{"compound": "the aqueous cleavage of the Ge-O bond of Ge(OH)-OGeOH (a cluster model of GeO) by HF with H3O⁺", "system": "3 further explicit waters, etchant at 1 mol/L, its parts already together, associative path", "method": "r2SCAN-D4/SMD//B3LYP-D4", "remark": "this method missed its lab check; no saddle was found, so a constrained structure stands in for it", "ΔG‡(TS1) vs. separated reactants (Ge–O formation, 25 °C) [kJ mol⁻¹]": 19.5}
{"compound": "the aqueous oxidation of the Si-B bond of SiF3-BH3⁻ (a cluster model of boron-doped silicon) by peracetic acid", "system": "3 further explicit waters, etchant at 1 mol/L, multistep oxidation", "method": "r2SCAN-D4/SMD//B3LYP-D4", "remark": "this method missed its lab check; in ωB97M-V/SMD it lies below a neighboring minimum, so is no barrier from that side", "free energy of TS1 with respect to the isolated reactants at 25 °C (Si–O formation with 2 H transfers) [kJ mol⁻¹]": 75.3}
{"compound": "aqueous cleavage of the Ge-Ge bond of GeH-Ge at a corner of a ten-atom cage cut from germanium and capped with H, as on a (111) face (a cluster model of germanium) by water", "system": "neat H₂O, direct path not via an adduct, 3 added explicit H₂O", "method": "ωB97M-V/SMD//B3LYP-D4", "remark": "this method missed its lab check; no saddle was found, so a constrained structure stands in for it", "Gibbs free energy of the first transition state (Ge-O bond formation and Ge-Ge bond cleavage) relative to the separated reactants at 25 °C [kJ mol⁻¹]": 162.0}
{"compound": "the aqueous cleavage of the Si-Si bond of SiH(OH)-Si on an edge of a ten-atom cage cut from silicon and capped with H, as on a (100) face (a cluster model of silicon) by water (helped by H3PO4)", "system": "3 further explicit waters, etchant at 1 mol/L, associative path", "method": "PBE0-D3(BJ)/SMD//B3LYP-D4", "remark": "this method missed its lab check; in ωB97M-V/SMD it lies below a neighboring minimum, so is no barrier from that side", "free energy of TS1 with respect to the isolated reactants at 25 °C (Si–O formation with 2 H transfers) [kJ mol⁻¹]": 73.7}
{"compound": "hydrolysis of the Ge–O bond in the GeO2 cluster model Ge(OH)3-OGe(OH)3 by H2O in aqueous solution", "system": "microsolvated with 1 extra H2O, in neat H2O, associative (via adduct)", "method": "r2SCAN-D4/SMD//B3LYP-D4", "remark": "this method missed its lab check; in ωB97M-V/SMD it lies below a neighboring minimum, so is no barrier from that side", "ΔG‡(TS1) vs. separated reactants (Ge–O formation, 25 °C) [kJ mol⁻¹]": 25.0}
{"compound": "F⁻ attack, with NH4⁺, on the Si-Si bond of SiHF-Si in water, at an edge site of a ten-atom Si cluster capped with H that models a Si(100) surface", "system": "explicit solvation by 3 extra waters, 1 molar etchant in preassociated form, associative channel", "method": "r2SCAN-D4/SMD//B3LYP-D4", "remark": "this method missed its lab check; no saddle was found, so a constrained structure stands in for it", "ΔG‡(TS1) vs. separated reactants (Si–F formation, 25 °C) [kJ mol⁻¹]": 29.4}
{"compound": "the aqueous cleavage of the Si-O bond of Si(OH)3-OHf(OH)3 (a cluster model of a silicate of Hf) by F⁻", "system": "3 further explicit waters, etchant at 1 mol/L, associative path", "method": "ωB97M-V/SMD//B3LYP-D4", "remark": "this method missed its lab check; includes the metal's uptake of water; the metal may hold too few waters; forms with a further bridge, which can be much lower, were left out", "ΔG‡(TS1) vs. separated reactants (Si–F formation, 25 °C) [kJ mol⁻¹]": -10.5, "relative Gibbs energy of intermediate 1 (adduct, 25 °C, separated reactants = 0) [kJ mol⁻¹]": -16.2, "G(TS2, 2 H transfers) − G(separated reactants) at 25 °C [kJ mol⁻¹]": 14.5, "relative Gibbs energy of the adduct INT2 (25 °C, separated reactants as zero) [kJ mol⁻¹]": -21.2, "G_rel of the 3rd TS (Si-O bond-breaking step, T = 25 °C, zero at isolated reactants) [kJ mol⁻¹]": -2.9}
{"compound": "Si-N bond breaking in silicon nitride (modeled by the cluster Si(NH2)F2-N(SiH3)2) by an aqueous etchant of HF plus HCl", "system": "explicit solvation by 3 extra waters, 1 molar etchant in preassociated form, associative channel", "method": "ωB97M-V/SMD//B3LYP-D4", "remark": "this method missed its lab check; in ωB97M-V/SMD it lies below a neighboring minimum, so is no barrier from that side", "Gibbs free energy of the first transition state (Si-F bond formation and H transfer) relative to the separated reactants at 25 °C [kJ mol⁻¹]": 13.1, "ΔG(separated reactants → H-transfer TS3) at 25 °C [kJ mol⁻¹]": -43.1}
{"compound": "splitting of the germanium model compound GeH2(GeH3)-GeH3 at the Ge-Ge bond by the OH⁻ anion in water", "system": "etchant 1 mol dm⁻³, 1 additional explicit solvent water, direct route with no adduct", "method": "LC-ωPBE-D3(BJ)/SMD//B3LYP-D4", "remark": "this method missed its lab check; no saddle was found, so a constrained structure stands in for it; with so few waters the separated reactants lie too high, so the etchant seems too reactive", "Gibbs free energy of the first transition state (Ge-O bond formation and Ge-Ge bond cleavage) relative to the separated reactants at 25 °C [kJ mol⁻¹]": 81.0}
{"compound": "H2O2/HF oxidation of the Si-Si bond in SiH(OSiH3)(SiH3)-SiH3, a cluster model of the native oxide on silicon, in water", "system": "microsolvated by 3 additional waters, 1 M etchant with its components preassociated, oxidation via a stepwise route", "method": "ωB97M-V/SMD//B3LYP-D4", "remark": "this method missed its lab check; in ωB97M-V/SMD it lies below a neighboring minimum, so is no barrier from that side", "free energy of TS1 with respect to the isolated reactants at 25 °C (Si–O formation with 2 H transfers) [kJ mol⁻¹]": 72.4}